Simulation summary

We ran LDA on ordered FeSi0.75Ge1.25 in #5 (remark: doubtful: it includes the strain energy of another functional's geometry) and found that its enthalpy of formation is -0.1 eV/atom.

When Sr2PbO4-type dicadmium stannate is calculated with PBEsol+D3 (remark: doubtful: it includes the strain energy of another functional's geometry), the enthalpy of formation is -1.5 eV/atom.

When Al2FePd6 in #69 is calculated with LDA (remark: doubtful: it includes the strain energy of another functional's geometry), the enthalpy of formation is -0.5 eV/atom.

We ran optPBE-vdW on AlFe2O6Sc in #123 and found that its enthalpy of formation is -1.6 eV/atom.

We ran HSE06 on ordered TaRuSi0.5Ge0.5 in #6 and found that its enthalpy of formation is -0.3 eV/atom.

When TiPd3SiGe in P-6m2 is calculated with r2SCAN, the enthalpy of formation is -0.4 eV/atom.

We ran LDA on MoAl5 in R-3c (remark: doubtful: it includes the strain energy of another functional's geometry) and found that its enthalpy of formation is -0.2 eV/atom.

We ran PBEsol on Sn2GeC in I-42d and found that its enthalpy of formation is 0.5 eV/atom.

We ran r2SCAN on CoMg5Pd4 in #123 and found that its enthalpy of formation is -0.5 eV/atom.

When AsAu5V in #123 is calculated with PBEsol (remark: not the ground state), the enthalpy of formation is 0.1 eV/atom.

When SbScV in #139 is calculated with PET-MAD-S 1.6 (machine-learned potential), the enthalpy of formation is -0.6 eV/atom.

When As2Ca3Lu3PS3 in #8 is calculated with PET-MAD-S 1.6 (machine-learned potential), the enthalpy of formation is -2.0 eV/atom.